Calculations on ferroelectric orthorhombic Hf0.5Zr0.5O2 (space group Pca21) with 3.12% of the anion sites occupied by N and 3.12% by F (stress-free, one quasi-random Hf16Zr16O60N2F2 cell) with r2SCAN+rVV10 yield a mean Born effective charge of Hf of 5.23 e, a mean Born effective charge of Zr of 5.28 e, a mean Born effective charge of O of -2.64 e, a mean Born effective charge of N of -3.20 e and a mean Born effective charge of F of -1.59 e.
With r2SCAN, we obtain for O on P's site next to Si on In's site in zinc-blende InP in F-43m (charge +2, Cs symmetry, local vibrational mode: the 2nd highest of 7 found about its light atoms, an asymmetric P-Si-P stretch) (remark: the defect has a further local mode, which wasn't calculated) an isotope shift of the harmonic wavenumber (¹⁸O in place of ¹⁶O at the defect's O) of -0.6 cm-1 and an isotope shift of the harmonic wavenumber (³⁰Si in place of ²⁸Si at the defect's Si) of -8.7 cm-1.